Computed values

interstitial O near the interface of monoclinic HfO2(001) on amorphous SiO2, 0.1 Å into the amorphous SiO2 from interface 2, bonded to 2 Si at charge 0, bonded to 2 Si at charge -2
functional: hybrid DFT (HSE06)
remark: one site in one model; a metastable level; the defect moves or rebonds away from this site; its depth differs with its charge; this method missed its lab check
transition level above valence band of monoclinic HfO2 (0/-1): 2.25 eV
transition level below conduction band of monoclinic HfO2 (0/-1): 3.43 eV
transition level above valence band of amorphous SiO2 (0/-1): 2.86 eV
transition level below conduction band of amorphous SiO2 (0/-1): 4.61 eV